DFT results

| Formula | Symmetry | Case | Method | eQV_zz/h at the ¹⁷O nucleus [MHz] | Local spin population from Voronoi analysis [electrons] |
|---|---|---|---|---|---|
| alpha-aluminum(III) oxide | - | Ag_{Al}, charge +1, spin 1/2, about C1 symmetry, nucleus: O with 3 Al at 1.86 to 1.99 Å and 1 Ag at 1.96 Å, 1.96 Å from the atom with the most spin | r2SCAN on HSE06 geometries | -7.41 | 0.023 |
| monoclinic hafnium(IV) oxide | P21/c, No. 14 | Sc_{Hf}–H_{i}, charge +1, spin 1/2, about C1 symmetry, nucleus: O with 3 Hf at 2.05 to 2.13 Å, 2.72 Å from the atom with the most spin | r2SCAN on HSE06 geometries | 0.87 | 0.061 |